According to r2SCAN, Pt4TiLi3 (I4/mmm) has an unscreened free-carrier plasma energy ħω_p of 5.44 eV, a lowest bare plasma energy over all polarisations of 5.14 eV, a lowest bulk plasmon energy of 9.71 eV, a LSPR quality factor −ε′/ε″ (λ = 633 nm) of 0.68, a solar absorptance at zero transmittance of 31 % and a luminous transmittance T_lum for a 10 nm thin film of 24 %.